Within r2SCAN+D3(BJ), HfSnSe$_2$Te$_2$ in Pm, monoclinic (-2% biaxial strain in the (001) plane) is found to have a mean density of states in a window of roughly ±0.4 eV centred on E$_F$ of 0.241 states/eV per atom, a strain energy of 8.046 meV per atom and an avg. in-plane stress (+ = tension) of -2.281 GPa. Within HSE06, Ca3STe2 in P-3m1 is found to have a calculated E$_g$^dir of 3.230 eV, a hole effective mass (harmonic mean over directions) of 0.372 m₀, a Hill shear modulus of 29.09 GPa, a modulus of elasticity (Hill average) of 71.71 GPa, an elastic modulus C$_{11}$ of 80.00 GPa and an elastic modulus C$_{12}$ of 24.92 GPa.